| Formula | Symmetry | Functional | Computed band gap [eV] |
|---|---|---|---|
| Sc5GaN6 | No. 10 | HSE06 hybrid DFT | 1.34 |